hybrid DFT (HSE06) predicts that Cl interstitial near the amorphous SiO$_{2}$/amorphous InGaZnO$_{4}$ interface (0.1 Å into the amorphous InGaZnO4 from interface 2, bonded to 1 O at charge +1, bonded to 1 In + 1 Si at charge -1) (remark: one site in one model; a metastable level; the glass itself may hold the carrier; this method missed its lab check; includes rebonding) has a vertical charge transition level above the VBM of amorphous InGaZnO$_{4}$ (charge 0 → -1) of 3.34 eV, an E$_{relax}$ after vertical transition (0 → -1) of 2.36 eV and a mass-weighted distortion ΔQ (0/-1) of 10.3 amu^½ Å.